Simulation summary

Crystal, Symmetry, System, Theory, Remark, Result
La₈As₂O₈Se, No. 12, -, "Meep, on r2SCAN+rVV10 with the gap of HSE06", -, wire-grid extinction ratio at 193 nm 34.9 dB; wire-grid transmittance at 193 nm 28 %
Zn₄In₁₅GaO₄N₁₆, No. 1, -, "Meep, on r2SCAN+rVV10 with the gap of HSE06", -, wire-grid extinction ratio at 193 nm 50.8 dB
YIrH₆, No. 166, "gap: HSE06, wavelength: 193, period: 100, width: 30, height: 150", an index that was given by hand, with an index that was given by hand, wire-grid extinction ratio at 193 nm 47.8 dB; wire-grid transmittance at 193 nm 27 %; film's refractive index n at 193 nm 2.22; film's extinction coefficient k at 193 nm 1.22
Ba₂GaNbO₆, No. 225, -, "Meep, on r2SCAN with the gap of HSE06", -, wire-grid extinction ratio at 193 nm 41.4 dB; wire-grid transmittance at 193 nm 28 %
Ca₂Dy₂Ti₂TaNbO₈N₄, No. 1, -, "Meep, on r2SCAN with the gap of HSE06", -, wire-grid extinction ratio at 193 nm 46.8 dB; wire-grid transmittance at 193 nm 27 %
YInRh₂O₆, No. 26, "gap: HSE06, wavelength: 193, period: 100, width: 30, height: 150", "Meep, on r2SCAN with the gap of HSE06", -, wire-grid extinction ratio at 193 nm 39.2 dB; wire-grid transmittance at 193 nm 26 %
SrZnOSe, R3m, "gap: G0W0, wavelength: 193, period: 100, width: 30, height: 150", "Meep, on r2SCAN with the gap of G0W0@r2SCAN", -, wire-grid extinction ratio at 193 nm 35.6 dB; wire-grid transmittance at 193 nm 24 %
LiBa4Ge2ON5, P1, -, "Meep, on r2SCAN with the gap of HSE06", -, wire-grid extinction ratio at 193 nm 48.1 dB; wire-grid transmittance at 193 nm 28 %
Bi3Mg2Ta3O14, P1, -, "Meep, on r2SCAN with the gap of HSE06", -, wire-grid extinction ratio at 193 nm 35.0 dB; wire-grid transmittance at 193 nm 22 %
TaWB₂, No. 38, "gap: HSE06, wavelength: 193, period: 100, width: 30, height: 150", "Meep, on r2SCAN", -, wire-grid extinction ratio at 193 nm 25.6 dB; wire-grid transmittance at 193 nm 31 %
La2O2Te, I4/mmm, -, "Meep, on r2SCAN+rVV10 with the gap of HSE06", -, wire-grid extinction ratio at 193 nm 38.7 dB; wire-grid transmittance at 193 nm 25 %
TiTa₂B₃, No. 63, -, "Meep, on r2SCAN+D4", -, wire-grid extinction ratio at 193 nm 24.9 dB; wire-grid transmittance at 193 nm 30 %
Fe₂CrTi₂O₈, No. 7, -, "Meep, on r2SCAN+U with the gap of HSE06", -, wire-grid extinction ratio at 193 nm 40.1 dB; wire-grid transmittance at 193 nm 28 %
La₂Pd₁₀PtGa₃Th₄O₁₀, No. 63, "gap: HSE06, wavelength: 193, period: 100, width: 30, height: 150", "Meep, on r2SCAN", -, wire-grid extinction ratio at 193 nm 48.1 dB; wire-grid transmittance at 193 nm 28 %
ReP₃, No. 62, -, "Meep, on r2SCAN with the gap of HSE06", -, wire-grid extinction ratio at 193 nm 24.8 dB; wire-grid transmittance at 193 nm 40 %
TiSnO₃, No. 148, "gap: HSE06, wavelength: 193, period: 100, width: 30, height: 150", "Meep, on r2SCAN with the gap of HSE06", -, wire-grid extinction ratio at 193 nm 28.9 dB; wire-grid transmittance at 193 nm 28 %
zincblende CuI, -, "gap: HSE06, wavelength: 193, period: 100, width: 30, height: 150", an index that was given by hand, with an index that was given by hand, wire-grid extinction ratio at 193 nm 58.0 dB; wire-grid transmittance at 193 nm 28 %; film's refractive index n at 193 nm 2.21; film's extinction coefficient k at 193 nm 1.15
Hg₂ZnIn₆P₅S₄, No. 119, "gap: HSE06, wavelength: 193, period: 100, width: 30, height: 150", "Meep, on r2SCAN+rVV10", -, wire-grid extinction ratio at 193 nm 20.7 dB; wire-grid transmittance at 193 nm 30 %
Ni2MnSeS2, P63/mmc, -, "Meep, on r2SCAN with the gap of HSE06", -, wire-grid extinction ratio at 193 nm 35.4 dB; wire-grid transmittance at 193 nm 26 %
YAg₃OBr₄, No. 129, -, "Meep, on r2SCAN with the gap of HSE06", -, wire-grid extinction ratio at 193 nm 38.8 dB; wire-grid transmittance at 193 nm 29 %
NaAgGeS₃, No. 9, -, "Meep, on r2SCAN with the gap of HSE06", -, wire-grid extinction ratio at 193 nm 43.7 dB; wire-grid transmittance at 193 nm 27 %
Mg3Se4, P-3m1, -, "Meep, on r2SCAN+rVV10 with the gap of HSE06", -, wire-grid extinction ratio at 193 nm 33.0 dB; wire-grid transmittance at 193 nm 22 %
SiSe₂, No. 82, -, "Meep, on r2SCAN with the gap of HSE06", -, wire-grid extinction ratio at 193 nm 47.6 dB; wire-grid transmittance at 193 nm 27 %
GeSeS, No. 122, "gap: HSE06, wavelength: 193, period: 100, width: 30, height: 150", "Meep, on PBEsol with the gap of HSE06", -, wire-grid extinction ratio at 193 nm 27.6 dB; wire-grid transmittance at 193 nm 31 %
ilmenite FeTiO₃, -, -, "Meep, on r2SCAN with the gap of HSE06", -, wire-grid extinction ratio at 193 nm 30.8 dB; wire-grid transmittance at 193 nm 29 %
Ac₂HPO₂, No. 8, -, "Meep, on r2SCAN+D4 with the gap of HSE06", -, wire-grid extinction ratio at 193 nm 38.2 dB; wire-grid transmittance at 193 nm 18 %
Ba3ReN4H, I4/mcm, "gap: HSE06, wavelength: 193, period: 100, width: 30, height: 150", an index that was given by hand, with an index that was given by hand, wire-grid extinction ratio at 193 nm 56.4 dB; wire-grid transmittance at 193 nm 28 %; film's refractive index n at 193 nm 2.21; film's extinction coefficient k at 193 nm 1.19
SrLaNiH₅, No. 14, -, "Meep, on r2SCAN with the gap of HSE06", -, wire-grid extinction ratio at 193 nm 32.9 dB; wire-grid transmittance at 193 nm 29 %
CoRuSi₂, No. 146, -, "Meep, on r2SCAN", -, wire-grid extinction ratio at 193 nm 28.7 dB; wire-grid transmittance at 193 nm 30 %
CaGdTiNbO7, Imma, -, "Meep, on r2SCAN with the gap of HSE06", -, wire-grid extinction ratio at 193 nm 23.0 dB; wire-grid transmittance at 193 nm 29 %
Ga₂Al₄S₉, No. 36, -, "Meep, on r2SCAN with the gap of HSE06", -, wire-grid extinction ratio at 193 nm 35.3 dB; wire-grid transmittance at 193 nm 22 %
RbBa₂Zr₂N₄F, No. 139, -, "Meep, on r2SCAN with the gap of HSE06", -, wire-grid extinction ratio at 193 nm 35.4 dB; wire-grid transmittance at 193 nm 29 %